Computed values

| formula | system | theory | remark | isotropic component of the germanium-73 hyperfine tensor [MHz] | anisotropic ⁷³Ge hyperfine coupling constant b (A∥ = a + 2b) [MHz] |
|---|---|---|---|---|---|
| Ge | vacancy–H defect pair (V_Ge–H_i), at the measured lattice, charge 0, spin 1/2, about Cs symmetry, nucleus: Ge with 4 Ge at 2.45 Å, 4.14 Å from the atom with the most spin | r2SCAN on HSE06 geometries | probably depends on the cell's size; sensitive to the k-mesh; rough, as it's sensitive to the k-mesh; the isotropic part lacks core polarization | -6.92 | -2.06 |